First-principles data

With r²SCAN, we obtain for the (103) cerium oxytelluride surface (space group I4/mmm, #139) (O termination above Ce, from the bulk band edges) an electron affinity of 2.6 eV. With HSE06, we obtain for the (10-1) Ca2VN3 surface (space group C2/c, #15) (CaV termination above CaN2, from the bulk band edges) an electron affinity of 0.9 eV.